Computed values

When Sr2PdAuN (space group P4/mmm) is calculated with r2SCAN, the calculated band gap is 0.0 eV.
We ran HSE06 on BaBi$_4$Cu$_3$O$_{12}$ (space group Im$\bar{3}$) and found that its calculated band gap is 0.0 eV.
When Cs$_3$YSb$_2$ (space group Ibam) is calculated with HSE06, the calculated band gap is 1.4 eV.
When FeNiSi (space group P6$_3$/mmc) is calculated with HSE06, the calculated band gap is 0.0 eV.
When Sc$_2$Pd$_8$Au (space group C2/m) is calculated with r2SCAN, the calculated band gap is 0.0 eV.
We ran HSE06 on ordered Rb$_{0.5}$K$_{0.5}$Au$_2$P (space group I$\bar{4}$m2) and found that its calculated band gap is 1.0 eV.
We ran HSE06 on CrV$_2$O$_5$ (space group Cc) and found that its calculated band gap is 1.8 eV.
We ran HSE06 on Y4SnTe4 (space group C2/m) and found that its calculated band gap is 0.0 eV.